{"compound": "half-Heusler TaRhSn", "method": "DFT (PBEsol)", "V/N [Å³/atom]": 19.1}
{"compound": "GaB₂P₂Sb", "space_group": "#156", "method": "DFT-LDA", "V/N [Å³/atom]": 16.1}